Computed values

β-Si$_3$N$_4$(0001) with surface densities of 6.0 nm⁻² OH and 6.0 nm⁻² NH, following replacement of 6.0 nm⁻² OH with Br, 1.50 nm² slab cell by HSE06//r2SCAN+rVV10 (remark: the starting surface has a lower form) => ΔV$_{vac}$ relative to the unmodified surface, referenced to the bulk-like potential in the slab interior -0.16 eV
monoclinic HfO2 (P21/c), interstitial Ag, charge 0, spin 1/2, about C1 symmetry, nucleus: Hf with 7 O at 2.06 to 2.27 Å and 1 Ag at 2.75 Å, 2.75 Å from the atom with the most spin by DD-PBE0 on HSE06 geometries (remark: hardly checked against measurements for such a metal; this charge is never the stable one; the orbital term is left out, and may be large; the isotropic part lacks core polarization) => Hf-177 isotropic HFCC 6.37 MHz, ¹⁷⁷Hf anisotropic hyperfine parameter b (A∥ = a + 2b) 4.67 MHz
a free-standing (110) film of 6 cation layers cut from tetragonal (P42/nmc) Hf0.5Zr0.5O2, indexed on a 3.6 × 3.6 × 5.2 Å cell, Hf and Zr in alternate planes, with 1 × (O replaced by 2 F) on each face per 26 Å² cell by r2SCAN+rVV10 (remark: not checked against measurements; it may have no barrier to the lower form; only metastable) => relative energy (vs. this slab's lowest-energy structure found) 174 meV per cation
PbZrO$_3$ (Pbam, #55), Ag$_{Zr}$ by G₀W₀@r2SCAN + r2SCAN relaxation energies (remark: less sure for a partly filled d or f shell; the carriers may be the host's own; a charge may not be stable; the host's gap is unsure; not converged with the cell's size; not checked against measurements) => (0/+1) defect level above the top of the valence band 0.43 eV
layered hexagonal (held flat) AlN with P on 8.33% of the anion sites, stress-free, Al48P4N44 cell by HSE06 on r2SCAN+rVV10 geometries (remark: not checked against measurements) => ΔE relative to wurtzite 357.2 meV per formula unit
tetragonal (P42/nmc) HfO2 with Al on 6.25% of the cation sites and H on 3.12% of the anion sites, stress-free, one quasi-random Hf30Al2O62H2 cell by r2SCAN+rVV10 (remark: the tetragonal cell is distorted, and is tetragonal only on average) => calculated density 10.149 g/cm3
amorphous In-Ga oxide (In:Ga = 2:1), In atom (bonded to 6 O; 3.64 Å from the defect) at an O vacancy holding two H (charge 0; as two H on metals; the missing O was bonded to 2 In and 2 Ga; nearest metals Ga at 2.0 Å, Ga at 2.0 Å, In at 2.6 Å, In at 2.6 Å and Ga at 3.5 Å) by HSE06 on r2SCAN geometries (remark: such values missed their lab check, which had only other elements; a learned potential made the glass) => QCC C_Q for In-115 176 MHz
gaseous Fe(CO)4(PMe3), name: tetracarbonyl(trimethylphosphine)iron by ωB97M-V//ωB97X-D3(BJ) => Fe 3d character of the vertically ionized orbital 58 %, C 2p character of the vertically ionized orbital 19 %, O 2p character of the vertically ionized orbital 15 %, C 2s character of the vertically ionized orbital 4 %, proportion of the orbital losing an electron on vertical ionization that is not described by the free atoms' occupied shells 4 %, r$_{rms}$ (ionized orbital, vertical ionization) 1.6 Å
Al$_2$Sc (Fd-3m, #227), freestanding 1.53-nm-thick (111)-oriented thin film, atomic layers: 13, termination: Al on Sc (both faces), unrelaxed first interlayer spacing: 1.64 Å, temperature: 300 K, current direction: [10-1] by DFT (r2SCAN) (remark: not checked against measurements) => width-normalised ballistic conductance for a chemical potential shift of -0.2 eV 10.5 G₀/nm, width-normalised ballistic conductance for a chemical potential shift of -0.1 eV 8.98 G₀/nm, width-normalised ballistic conductance for a chemical potential shift of +0.1 eV 8.14 G₀/nm, width-normalised ballistic conductance for a chemical potential shift of +0.2 eV 6.93 G₀/nm
amorphous In-Ga-Zn-O (In:Ga:Zn = 2:1:3), O atom (bonded to 1 In and 3 Zn; 3.32 Å from the defect) at an O vacancy (charge 0; the missing O was bonded to 1 In, 1 Ga and 2 Zn; nearest metals Zn at 1.6 Å, Zn at 1.6 Å, In at 2.0 Å, Ga at 2.3 Å and Zn at 3.3 Å) by DFT (r2SCAN) (remark: such values missed their lab check; a learned potential made the glass; the sign means little, as η is near 1) => ¹⁷O C_Q 2.39 MHz, asymmetry parameter η of the electric field gradient tensor 0.90
polar orthorhombic (Pca21) Hf0.5Zr0.5O2 with Mg on 6.25% of the cation sites and compensating vacancies on 3.12% of the O sites, clamped to the polar phase's (111) plane at -2% biaxial strain, in its own lowest orientation, one quasi-random Hf15Zr15Mg2O62 cell by HSE06 on r2SCAN+rVV10 geometries (remark: not checked against measurements) => highest occupied state relative to that of the polar Pca2_1 film (anion alignment) 0.00 eV, lowest unoccupied level relative to that of the polar Pca21 film, aligned at the anions 0.00 eV
AlN(0001) with a 3:4 ratio of adsorbed F to top-layer Al, surface F atom (bonded to Al; level with the adsorbate-free surface's top heavy atom; one of 3 alike) beside intact adsorbed MeOH, adsorbate coverage of 1.00 per nm² by r2SCAN ΔSCF on r2SCAN+rVV10 geometries (remark: its lab check passed, but had no case like this; the slab has an unscreened polarization field; the slab's own field lowers the top's lines by roughly 0.55 eV against the substrate's; a bond of the surface opens) => E$_B$(F 1s) (adsorbate-free surface E$_{vac}$ = 0, calibrated to one experimental line) 690.59 eV
chlorine loss from adsorbed SiCl₂CH₃ (SiCl₂CH₃* → SiClCH₃* + Cl*) on the Mo/Si-terminated (110) slab of tetragonal MoSi₂ by harmonic transition-state theory on RPBE//rev-vdW-DF2 => log10 of the forward rate constant in s⁻¹ at 200 °C 13.0, log10 of the forward rate constant in s⁻¹ at 300 °C 13.1, log10 of the forward rate constant in s⁻¹ at 400 °C 13.1, log10 of the reverse rate constant in s⁻¹ at 300 °C, per site at unit coverages 9.6
NbAl$_3$ (I4/mmm, #139), TiAl3-type (D022) structure, pulled in tension along [100] under a constant hydrostatic pressure of 8 GPa, other stresses allowed to relax, with stress and strain zeroed at the pressurized state by DFT (r2SCAN) => [010] lateral strain at a longitudinal tensile strain of 1% -0.4 %, [010] lateral strain at a longitudinal tensile strain of 2.5% -0.9 %, [010] lateral strain at a longitudinal tensile strain of 5% -1.8 %, [010] lateral strain at a longitudinal tensile strain of 7.5% -2.6 %, [010] lateral strain at a longitudinal tensile strain of 10% -3.4 %, [010] lateral strain at a longitudinal tensile strain of 12.5% -4.4 %
Al$_7$BN$_8$ (Cm, #8), Sc$_{Al}$, ordered compound, not a random alloy, Wyckoff site 4b, 4 × N at d$_{avg}$ = 1.90 Å by DD-RSH-CAM (remark: less sure for a partly filled d or f shell; the carriers may be the host's own; a charge may not be stable) => (-2/-1) defect level above the top of the valence band 5.31 eV, (-2/-1) defect level below the bottom of the conduction band 0.58 eV
the reaction Ru(cymene)(chd)* → Ru(cyclo[C(C(CH3)2)CHCHC(CH3)CHCH])(chd)* + H* on Ru(0001) precovered with 7.5 O per nm², 1.59 nm² cell, chd: 1,3-cyclohexadiene, cymene: p-cymene by optB88-vdW//rev-vdW-DF2 (remark: the same calculation in rev-vdW-DF2 missed its lab check on clean surfaces' barriers; any barrier to entering the layer is left out) => apparent activation barrier, referenced to the gas-phase reactant -0.80 eV
reaction HI* → H* + I* on Rh(111) precovered with 2.5 Me-amd per nm², 1.57 nm² cell, Me-amd: N,N'-dimethylacetamidinate by r2SCAN+rVV10//rev-vdW-DF2 (remark: the same calculation in rev-vdW-DF2 missed its lab check on clean surfaces' barriers; any barrier to entering the layer is left out; the saddle is mainly another motion than the bond's breaking; the slab's lower magnetic state isn't used) => apparent activation barrier, referenced to the gas-phase reactant -0.88 eV
La$_2$Si$_2$O$_7$ with an amorphous structure, reaction La-O + H2S → La-SH + H-O of one molecule with one La-O bond, at one 2.64 Å bond picked for a low transition state and for a low product, with the attacked La bonded to 9 O, and the leaving O to 3 La at angles of 95° and 138° to the bond, in the product by r2SCAN+rVV10 (remark: a learned potential made the glass; other bonds change too; the attacked bond doesn't fully break) => r(La_attacked–O_leaving) 3.02 Å, La(attacked)–S(molecule) distance 3.35 Å, distance of the transferred hydrogen atom from the molecule's sulfur atom 2.88 Å, distance of the transferred hydrogen atom from the leaving oxygen atom 0.97 Å
planar-constrained hexagonal h-AlN with 4.17% of the cations replaced by Ga and 4.17% by La, fully relaxed Al$_{44}$Ga$_2$La$_2$N$_{48}$ supercell, one special quasi-random structure by r2SCAN+rVV10 (remark: not checked against measurements) => ΔE relative to wurtzite 276.6 meV per formula unit
alpha-Al2O3 (R-3c), La on Al's site next to Zr on Al's site, charge -1, spin 1, about C1 symmetry, nucleus: O with 2 Al at 1.72 to 1.80 Å, 1 Zr at 2.13 Å and 1 La at 2.16 Å, 2.13 Å from the atom with the most spin by hybrid DFT (HSE06) => integrated p spin density inside the atomic PAW sphere -0.001 electrons
orthorhombic Hf$_{0.5}$Zr$_{0.5}$O$_2$ MIM structure with W(001) electrodes, W atom (bonded to 1 H at 1.85 Å and 10 W at 2.74 to 3.23 Å; bonded to the added H; 3.1 Å into the electrode from the electrode's outer plane that the polarization points away from) at interstitial H (3.0 Å into the electrode from the electrode's outer plane that the polarization points towards) in a stack by PBEsol ΔSCF on r2SCAN geometries (remark: atoms' shifts narrowly missed their lab check; one small model of the interface) => W 4f7/2 CEBE (zero at E$_F$, scale calibrated to one measured line) 31.18 eV, E$_B$(W 4f) − mean E$_B$(W 4f, defect-free electrode interior) 0.14 eV, W 4f ΔBE (initial-state part, ref. mean BE inside the electrode without the defect) 0.17 eV, contribution of final-state effects to the tungsten 4f XPS shift from the mean peak position inside the electrode of the defect-free system -0.03 eV
bare RuO$_2$(110) surface, reaction AlMe3 → AlMe2* + Me* (dissociative adsorption), in-plane supercell area 1.18 nm² by r2SCAN+rVV10 (remark: r2SCAN+rVV10's magnetism here may be an artefact) => difference in zero-point energy between the product and the separated reactants (product minus reactants) 0.05 eV
product complex of the gas-phase abstraction Ru(MeCp)2 + O → Ru(cyclo[C(CH2)CHCHCHCH])(MeCp) + OH, 2S+1 = 3 by PW6B95-D3(BJ)//ωB97X-D3(BJ) (remark: not checked against measurements) => ΔH_298 with respect to the isolated reactants -106.6 kJ mol⁻¹
wurtzite GaN, (H$_{i}$ + Sn$_{Ga}$) complex, overall spin moment 1 μB when the defect charge is +1, 0 μB when it is 0, metastable arrangement when it is 0 by DD-r2SCAN (remark: one charge is never the lowest (negative U); such values missed their lab check) => vertical PL energy, conduction band electron captured by the defect at q = +1 0.46 eV, vertical photoionization energy for electron emission from charge state 0 2.13 eV, vertical PL energy, valence band hole captured by the defect at q = 0 1.56 eV, vertical absorption energy for exciting a valence band electron to the defect at charge +1 3.23 eV